DFT results

| compound | space group | system | observed | theory | VBM depth below vacuum [eV] |
|---|---|---|---|---|---|
| TiO₂-II | Pbcn | (100) surface plane, 9.1 Å film | TiO2 (phase not stated): ionisation energy = 7.3 eV | DFT (PBE) | 7.8 |